Calculated properties

hafnium tin carbide MAX phase was studied in r²SCAN+rVV10, where its shear elastic modulus equals 96 GPa and its E equals 238 GPa. Measurements on Hf2SnC (P63/mmc) find a Young's modulus of 237 GPa (211 MAX phase).

Within r2SCAN, NdNiGe$_3$ (space group Cmmm) is found to have a 300 K resistivity of 8-nm-wide square nanowires calculated with the r²SCAN functional of 39.5 μΩ-cm.

Within r²SCAN+rVV10, Mo(110) on W$_2$C(111) is found to have an interface separation energy of 4.64 J m⁻², a work of adhesion (capped at twice the metal surface energy) of 4.64 J m⁻², a contact angle of 67.9 ° and an interfacial distance of 1.64 Å.

bilayer Na$_2$MgS$_2$O$_6$(H$_2$O)$_2$ was studied in r²SCAN+rVV10 (remark: this method failed a lab check: normal stiffness), where its normal stiffness per unit area equals 111 GPa/nm.

Within r²SCAN+rVV10 with HSE06 band edges, the cubic Rh$_2$P(110)/orthorhombic CaZrO$_3$(100) interface (remark: this method failed a lab check: a barrier's change between two metals on one substrate) is found to have an electron barrier height of 2.36 eV and a hole barrier height of 3.27 eV.

I4/mmm Ba4As2O(001) on P42/nmc HfO2(100), fit 2 was studied in r²SCAN+rVV10 with HSE06 band edges, where its VBO (film relative to the substrate) equals 3.24 eV and its CBO (film relative to the substrate) equals -1.93 eV.

Within r²SCAN+rVV10, tetragonal ZrO$_2$(101) on top of InSe(0001) [P$\bar{6}$m2] is found to have a work of separation per unit area of 0.348 J m⁻², a shortest distance across the interface of 3.09 Å and an interfacial dipole of 0.309 eV.

Within r²SCAN+rVV10, monoclinic SrGeO$_3$(10$\bar{1}$) on top of cubic PbSe(111) is found to have a work of separation per unit area of 0.403 J m⁻², a shortest distance across the interface of 2.44 Å and an interfacial dipole of 0.309 eV.

Within HSE06 with r²SCAN's spin-orbit shift, BiITe on In2Se3-up is found to have a calculated band gap E$_g$ of the bottom layer of 1.50 eV and a calculated band gap E$_g$ of the top layer of 1.17 eV.

Within r²SCAN+rVV10, hexagonal YbSi$_2$(11$\bar{2}$1) on top of cubic CsCl(110) (remark: this method failed a lab check: work of separation) is found to have a work of separation per unit area of 0.474 J m⁻².

Within r2SCAN, amorphous Al$_{0.5}$Y$_{0.5}$O$_{1.09}$N$_{0.27}$ on GaN (remark: a learned potential made the glass) is found to have an insulator density of 4.07 g/cm³ and an insulator's high-frequency relative permittivity ε$_∞$ of 3.61.

Within r²SCAN+rVV10, orthorhombic BaZnF$_4$(010) on top of tetragonal La$_2$O$_2$Te(103) is found to have a work of separation per unit area of 0.566 J m⁻², a shortest distance across the interface of 2.61 Å and an interfacial dipole of -0.607 eV.

Within r²SCAN+rVV10, P-43m Cu3VS4(110) on Ia-3 Dy2O3(110) is found to have a work of separation per unit area of 1.14 J m⁻², a shortest distance across the interface of 1.84 Å and an interfacial dipole of 1.36 eV.

Within r²SCAN+rVV10, orthorhombic Al$_4$CO$_4$(110) on top of hexagonal BaAl$_2$O$_4$(0001) is found to have a work of separation per unit area of 2.17 J m⁻², a shortest distance across the interface of 1.79 Å and an interfacial dipole of 0.688 eV.

Within r²SCAN+rVV10, a Mo$_{0.5}$W$_{0.5}$S$_2$/PtSe$_2$ heterobilayer is found to have an E$_{bind}$ of 16.0 meV Å⁻², an interlayer distance of 3.41 Å and an interfacial dipole of 0.0342 eV.

Within r2SCAN, K$_3$AlO$_3$ (space group C2/m) is found to have a density ρ of 2.66 g/cm³, an E$_{compound}$ − E$_{competing}$ phases of -20 meV atom⁻¹ and a cohesive energy per atom of 4.27 eV atom⁻¹.

P63/mmc WS2(0001) on Fd-3m MgAl2O4(111) was studied in r²SCAN+rVV10 with HSE06 band edges, where its VBO (film relative to the substrate) equals 0.301 eV and its CBO (film relative to the substrate) equals -5.46 eV.

Within r²SCAN+rVV10 with HSE06 band edges, P63/mmc Ti2AlC(0001) on Pmn21 Cu2HgSiS4(010) (remark: this method failed a lab check: a barrier's change between two metals on one substrate) is found to have an electron barrier height of 0.594 eV and a hole barrier height of 1.05 eV.

Within r²SCAN+rVV10, hexagonal CdSe(11$\bar{2}$0) on top of trigonal Te(10$\bar{1}$0) is found to have a work of separation per unit area of 0.215 J m⁻², a shortest distance across the interface of 3.32 Å and an interfacial dipole of 0.158 eV.

cubic Ag(111) on top of rhombohedral Ba$_3$Nb$_2$O$_8$(0001) was studied in r²SCAN+rVV10, where its shortest distance across the interface equals 3.16 Å and its interfacial dipole equals 1.48 eV.

trigonal SnSe$_2$(0001) on top of orthorhombic MgGeN$_2$(100) was studied in r²SCAN+rVV10, where its work of separation per unit area equals 0.630 J m⁻², its shortest distance across the interface equals 1.91 Å and its interfacial dipole equals 0.927 eV.

Within r²SCAN+rVV10 with HSE06 band edges, an orthorhombic BaTiO$_3$(010)/cubic CaF$_2$(110) heterostructure is found to have a VBO (film relative to the substrate) of 3.05 eV and a CBO (film relative to the substrate) of -2.92 eV.

cubic BeTe(111)B on top of orthorhombic BaCu$_2$S$_2$(101) was studied in r²SCAN+rVV10, where its work of separation per unit area equals 1.08 J m⁻², its shortest distance across the interface equals 2.00 Å and its interfacial dipole equals 0.471 eV.

cubic Ir(100) on top of cubic CoCr$_2$O$_4$(100) was studied in r²SCAN+rVV10, where its shortest distance across the interface equals 1.99 Å and its interfacial dipole equals 0.811 eV.

Within r²SCAN+rVV10, Pt(111) on Hf-ended SrHfO$_3$(101) (remark: this method failed a lab check: a work of adhesion's change between two substrates) is found to have an interface separation energy of 1.47 J m⁻², a work of adhesion (capped at twice the metal surface energy) of 1.47 J m⁻² and a contact angle of 108 °.

Fd-3m LaPt2(110) on Pnma CaZrO3(100) was studied in r²SCAN+rVV10 (remark: this method failed a lab check: work of separation), where its work of separation per unit area equals 1.68 J m⁻².

P3121 BeF2(10-11) on F-43m ZnSe(110) was studied in r²SCAN+rVV10 with HSE06 band edges, where its VBO (film relative to the substrate) equals -6.32 eV and its CBO (film relative to the substrate) equals 2.41 eV.

CaC$_2$O$_4$ (calcium oxalate) (space group Pmna) was studied in HSE06, where its calculated energy gap equals 4.91 eV.

Within r²SCAN+rVV10, Im-3m Ta(110) on F-43m LiAlSi(110) (remark: this method failed a lab check: work of separation) is found to have a work of separation per unit area of 3.12 J m⁻².

Within r2SCAN, Nb$_{10}$C$_7$ (space group C2/m) is found to have a V/N of 13.0 Å3/atom.

Within r²SCAN+rVV10, P63/mmc Ti(10-10) on Fm-3m NaBr(100) is found to have a shortest distance across the interface of 2.69 Å and an interfacial dipole of 1.35 eV.

Fm-3m Au(111) on R-3 ZnGeO3(0001) was studied in r²SCAN+rVV10, where its shortest distance across the interface equals 2.76 Å and its interfacial dipole equals 0.151 eV.